Simulation summary

Within r2SCAN, Va_{Se}⁰ (site 2 of 4) in Mo₃VSe₈ [Pmm2, No. 25] (24 atoms per supercell, pure elements as reference) (remark: doubtful: it includes the strain energy of another functional's geometry) is found to have a formation energy of 2.61 eV.